First-principles data

Crystal; Symmetry; System; Theory; Remark; Result
Hf₄Zr₂AlAs₂; Amm2; -; r2SCAN; -; "transverse wave speed c_T in a polycrystalline solid 2.649 km/s; Debye temperature from elastic constants 324.5 K"
Ni3Sn-type Ti₃In; -; substitutional manganese on the titanium site, substituted fraction x = 1/18; r2SCAN; doubtful: the cells may be in different spin or electronic states, so their differences needn't come from the stated change; "lattice parameter along the a axis 5.912 angstrom; cell parameter along the c axis 4.774 angstrom; avg. dopant–NN distance (12 neighbors) 2.941 angstrom; atomic volume change ΔΩ/Ω_0 1.058 %"
PtNi₄CuAl₄; Amm2; -; PET-OMat-S (machine-learned potential); without LO-TO splitting; highest phonon wavenumber at q = 0 (without LO–TO splitting) 359 cm-1
NbW₃(110) surface; Fm3̄m; t_film = 9.0 Å; r2SCAN+SOC; -; γ_surf 3.26 J m⁻²
NaLiN₆; P2/m; -; r2SCAN; -; "D_calc 1.948 g/cc; mean NN distance 1.460 angstrom; mean bond length at the Li site for 6-fold coordination 2.290 angstrom; mean bond length at the Na site for 6-fold coordination 2.422 angstrom"
TaVFe₄; F4̄3m; neutral tantalum-on-vanadium antisite, relative to the pure elements, supercell of 24 atoms; MACE-MPA-0 (machine-learned potential); -; defect formation energy -0.51 eV
ZrNbNi₂Ge₄; P4mm; -; LDA; -; "electronic DOS in a window of about ±0.4 eV centered on the Fermi energy 0.631 states/eV per atom; maximum atom-resolved spin moment 0.002 μB"
MnAuCuAl; F-43m; (110) surface, 4.3 Å film; PBEsol+SOC; -; electron work function 4.63 eV
Fe₄CoAl₂(0001) surface; R3̄m; t_film = 17.3 Å; PBEsol; -; "mean NN distance 2.377 angstrom; film thickness (nucleus to nucleus) 16.18 angstrom; min. internuclear distance 2.318 angstrom"
CdZn₃Te₄; Cm; -; HSE06; -; calculated E_g 1.87 eV
Mg2Cd2ZnS5; Cm; -; PBEsol; doubtful; orientationally averaged effective hole mass (harmonic average) 0.487 m_0
Cd₃PCl₃; Pm; substitutional zinc on the cadmium site (site 2 of 3), substituted fraction x = 1/12; HSE06; -; energy of substitution -0.17 eV